Computed values

Within TASK, oxygen at an interstitial site near the junction of orthorhombic-phase HfO2(100) and amorphous SiO2 (5.6 Å into the orthorhombic HfO2 from interface 2, bonded to 3 Hf + 1 O at charge 0, bonded to 3 Hf at charge -2) (remark: one site in one model; the same calculation in HSE06 missed its lab check) is found to have a defect charge transition energy (0/-2) above the valence band edge of orthorhombic HfO2 of 1.61 eV.